Compound; Symmetry; Method; Remark; Energy relative to the composition-weighted average of GaLuO3 and GaInO3 in their R3 forms [meV per atom]
rhombohedral InLu3Ga4O12; R3, #146; DFT-r2SCAN; doubtful: it includes the strain energy of another functional's geometry; 2.513